First-principles data

formula  system  theory  remark  result
low-density amorphous structure of InGaZnO₄ at 4.75 grams per cubic centimetre  In atom (bonded to 4 O at 2.01 to 2.07 Å), melt-quench model no. 2, without defects  HSE06 on r2SCAN geometries  such values missed their lab check, which had only other elements; a learned potential made the glass  ¹¹⁵In nuclear quadrupole coupling constant (C_Q) 274 MHz
amorphous In₂O₃  In atom (bonded to 6 O; 2.72 Å from the defect) (the lower in coupling of 2 such) at interstitial H (charge +1; as a hydroxyl; nearest metals In at 2.7 Å, In at 2.7 Å, In at 2.7 Å, In at 2.8 Å and In at 2.9 Å)  DFT-r2SCAN  such values missed their lab check, which had only other elements; a learned potential made the glass; the sign means little, as η is near 1  ¹¹⁵In nuclear quadrupole coupling constant (C_Q) -164 MHz; ηQ 0.98
a-InGaZnO (In:Ga:Zn = 4:2:3)  In atom (bonded to 6 O; 3.90 Å from the defect) at interstitial H (charge -1; as H on metal; nearest metals In at 1.9 Å, Ga at 2.0 Å, Ga at 2.1 Å, Ga at 2.8 Å and Zn at 3.4 Å)  LAK on r2SCAN geometries  such values missed their lab check, which had only other elements; a learned potential made the glass; usually not the lowest form at this charge  ¹¹⁵In nuclear quadrupole coupling constant (C_Q) 137 MHz
amorphous In-Ga-Zn oxide (In:Ga:Zn = 2:1:1)  In atom (bonded to 5 O at 2.01 to 2.27 Å), defect-free, quenched sample 5  HSE06 on r2SCAN geometries  such values missed their lab check, which had only other elements; a learned potential made the glass  ¹¹⁵In nuclear quadrupole coupling constant (C_Q) -325 MHz